Calculated properties

amorphous HfO2 surface bearing 6.7 OH groups per nm², reaction O-H* + Hf(MeCp)2Me2 → O-Hf(MeCp)2Me* + CH4 (Hf(MeCp)2Me2 = dimethylbis(methylcyclopentadienyl)hafnium) at a full inhibitor layer of acetylacetone (enol) (bound by Hacac + OH* → C5H7O2* + H2O; 3.3 per nm²), 1.19 nm² periodic slab, gas held at 10 Pa
functional: transition-state theory on optB88-vdW//r²SCAN+rVV10
remark: not checked against measurements; from a constrained structure, not a true saddle; one patch of a glass that a learned potential made; with estimated vibrations
lg(k/s⁻¹) for the reaction starting from the adsorbed state, 250 °C: -23.5

clean Pt(111), reaction MoO2Cl2 → MoO2Cl* + Cl* at a full inhibitor layer of pyridine (bound by pyridine → C5H4N* + ½ H2; 4.2 per nm²), 1.67 nm² surface unit cell
functional: rev-vdW-DF2//r²SCAN+rVV10
remark: not checked against measurements; the inhibitors move aside, over an unknown barrier
ΔE, separated reactants → adsorbed products: -0.38 eV

amorphous SiO2 surface with a Si-CH3 density of 4.1 nm⁻², reaction Ru(PhEt)(Et-chd) → Ru(PhEt)* + Et-chd (Ru(PhEt)(Et-chd) = (1-ethyl-1,4-cyclohexadiene)(ethylbenzene)ruthenium), 1.45 nm² surface unit cell
functional: HSE06-D3(BJ)//r²SCAN+rVV10
remark: not checked against measurements; may include the release of crowding strain; one patch of a glass that a learned potential made; the slab may have a lower form
ΔEr for non-interacting reactants going to non-interacting products: 2.22 eV

clean W(110), reaction [C6H6N]* + HfCp2Me2 → Me* + [C6H6N]Hf(C5H5)2Me* (HfCp2Me2 = bis(cyclopentadienyl)dimethylhafnium) at a full inhibitor layer of aniline (bound by aniline → C6H6N* + ½ H2; 2.7 per nm²), 1.48 nm² periodic slab, gas held at 10 Pa
functional: transition-state theory on rev-vdW-DF2//r²SCAN+rVV10
remark: not checked against measurements; from a constrained structure, not a true saddle; its electronic state is in doubt; the product can fall back, so it assumes a further step that takes 1 s; with estimated vibrations
log10 of the site-normalised net rate (s⁻¹) at 150 °C, parallel reactions not considered: -4.4
log10 of the site-normalised net rate (s⁻¹) at 250 °C, parallel reactions not considered: -6.8
log10 of the site-normalised net rate (s⁻¹) at 350 °C, parallel reactions not considered: -8.4

pristine TiN(100), reaction [CH3O3S]* + MoCl5 → Cl* + [CH3O3S]MoCl4* at a full inhibitor layer of methanesulfonic acid (bound by MeSO3H → CH3SO3* + ½ H2; 5.6 per nm²), less one molecule per cell,, 1.78 nm² surface unit cell
functional: rev-vdW-DF2//r²SCAN+rVV10
remark: not checked against measurements; from a constrained structure, not a true saddle; the adsorbed precursor is ionized, so this holds only at about one per cell
Ea from the adsorbed state: 4.01 eV

clean Cu(100), reaction Ru(EtCp)2 → C14H17Ru* + H* (by C-H scission; Ru(EtCp)2 = bis(ethylcyclopentadienyl)ruthenium) at a full inhibitor layer of butanethiol (bound by BuSH → C4H9S* + ½ H2; 5.9 per nm²), less one molecule per cell,, 1.01 nm² periodic slab, gas held at 10 Pa
functional: transition-state theory on rev-vdW-DF2//r²SCAN+rVV10
remark: not checked against measurements; a higher saddle may lie on the way; crowded by its periodic images; the reference layer relaxed to a lower form; with estimated vibrations
Arrhenius parameter Ea for the rate constant from the adsorbed state at 250 °C: 2.36 eV
lg(k/s⁻¹) for the reaction starting from the adsorbed state, 250 °C: -9.1

bare CoSi2(111), ending in a Si-Co-Si trilayer, reaction HfCl4 → HfCl3* + Cl* at a full inhibitor layer of aniline (bound by aniline → C6H6N* + H*; 3.6 per nm²), less one molecule per cell,, 1.10 nm² cell
functional: r²SCAN+rVV10
remark: an unconfirmed saddle
partial charge of the reacting Hf atom at the transition state from Bader analysis: 2.35 e
partial charge of the reacting Cl atom at the transition state from Bader analysis: -0.66 e

clean Ru(0001), reaction Ru(tmm)(CO)3 → Ru(tmm)(CO)2* + CO* (Ru(tmm)(CO)3 = tricarbonyl(trimethylenemethane)ruthenium) at a full inhibitor layer of 1-octanethiol (bound by OctSH → C8H17S* + ½ H2; 5.7 per nm²), 1.57 nm² surface unit cell
functional: r²SCAN+rVV10
remark: not checked against measurements; the inhibitors move aside, over an unknown barrier
ΔE, separated reactants → adsorbed products: 1.71 eV

distorted cubic TaN(100), bare, tetrakis(dimethylamido)hafnium adsorbed on a full inhibitor layer of 3-hexyne (bound by hexyne → C6H9* + ½ H2; 3.2 per nm²), less one molecule per cell,, 1.54 nm² periodic slab, gas held at 10 Pa
functional: transition-state theory on r²SCAN+rVV10
remark: not checked against measurements; its electronic state is in doubt; the ideal slab's distortion is peculiar to this cell; with estimated vibrations
lg θeq for molecular adsorption at 250 °C, with no reactions considered: -5.4

amorphous Al2O3 surface bearing 7.2 OH groups per nm², reaction O-H* + SiCl4 → O-SiCl3* + HCl, 1.11 nm² periodic slab, gas held at 10 Pa
functional: transition-state theory on optB88-vdW//r²SCAN+rVV10
remark: r2SCAN+rVV10 missed its lab check on sticking probabilities; a lower path may exist; an adduct forms first, over the path's highest saddle; one patch of a glass that a learned potential made; other bonds change too; the slab has a lower form
log10 of the reactive sticking coefficient at 250 °C: -0.3

Co native oxide surface model: wurtzite CoO(0001), 5.7 OH/nm², all bridging, reaction Ru(tmm)(CO)3 → C7H5O3Ru* + H* (by C-H scission, and then H2O leaves to the gas; Ru(tmm)(CO)3 = tricarbonyl(trimethylenemethane)ruthenium) at a full inhibitor layer of butylphosphonic acid (bound by BuPO3H2 → PC4H10O3* + H*; 2.8 per nm²), 1.40 nm² periodic slab, gas held at 10 Pa
functional: transition-state theory on HSE06-D3(BJ)//r²SCAN+rVV10
remark: not checked against measurements; from a constrained structure, not a true saddle; the highest top is that of the by-product's leaving; with estimated vibrations
lg(k/s⁻¹) for the reaction starting from the adsorbed state, 250 °C: -20.9

clean Mo(110), reaction Ru(acac)2(CO)2 → C12H13O6Ru* + H* (by C-H scission; Ru(acac)2(CO)2 = bis(acetylacetonato)dicarbonylruthenium), 1.54 nm² surface unit cell
functional: r²SCAN+rVV10
C–H separation at the saddle point for the bond that breaks: 1.52 angstrom
lower bound on the magnitude of the imaginary vibrational frequency at the transition state: 1095 1/cm